First-principles data

With DFT (LDA), we obtain for MgZn2Hg3S5Se in Cm (remark: doubtful: it includes the strain energy of another functional's geometry) a ΔE_mix vs. Cm MgZn5S5Se and Cm MgHg5S5Se of 8.856 meV per atom.